Computed values

## orthorhombic Br2ClLi2Rb (Imm2)
HSE06 results
theoretical bandgap energy: 5.8 eV

## trigonal Cu7Ni2 (P-31m), (10-10) slab, 11.2 Å thick film
HSE06 results
theoretical bandgap energy: 0.0 eV

## CaNiSi2, (11-20) thin film, thickness: approx. 8 Å, indexing: ordered cell, substitution: La for outermost Ca
PBEsol results
theoretical bandgap energy: 0.0 eV

## GdSi, (010) film, about 8 Å thick, with La for the outermost Gd
r2SCAN results
theoretical bandgap energy: 0.0 eV

## hexagonal chromium dinitride (P-6m2)
r2SCAN results
theoretical bandgap energy: 0.6 eV

## orthorhombic Al3PtRhRu (Amm2), (010) slab, 8.3 Å thick film
HSEsol results
theoretical bandgap energy: 0.0 eV

## orthorhombic Ga6PdRu5 (Immm), (001) slab, 6.4 Å thick film
r²SCAN+rVV10+SOC results
theoretical bandgap energy: 0.0 eV

## rhombohedral NbO3Sr (R-3c), (11-20) slab, 5.7 Å thick film
HSE06 results
theoretical bandgap energy: 0.0 eV

## monoclinic Al2CFe2La2 (C2/m), (010) slab, 6.3 Å thick film
HSE06 results
theoretical bandgap energy: 0.0 eV

## monoclinic CaMg2Zn9 (C2/m), (100) slab, 8.5 Å thick film
r2SCAN results
theoretical bandgap energy: 0.0 eV

## orthorhombic Cd2PbSeSn2Te4 (Cmmm)
mBEEF results
theoretical bandgap energy: 0.0 eV

## Hf6PtSe2 (P-62m), (10-10) surface, 12.8 Å film
HSE06 results
theoretical bandgap energy: 0.0 eV

## trigonal AsB2InP2 (P3m1)
r²SCAN+SOC results
theoretical bandgap energy: 0.0 eV

## tetragonal CoSb2Sm (P4/nmm), (100) slab, 8.6 Å thick film
PBEsol results
theoretical bandgap energy: 0.0 eV

## trigonal CsP2RbZn2 (P-3m1), (11-20) slab, 8.1 Å thick film
HSE06 results
theoretical bandgap energy: 2.0 eV

## Pt5P2 (C2/c)
r²SCAN+SOC results
theoretical bandgap energy: 0.0 eV